{"formula": "Ru(0001), with a full layer of H in fcc hollows", "case": "bis(cyclopentadienyl)ruthenium adsorbed, 1.01 nm² cell", "xc": "r2SCAN+rVV10", "d(H_ads–Ru_surf), shortest [Å]": 3.01, "Bader net charge of the adsorbate [e]": 0.06}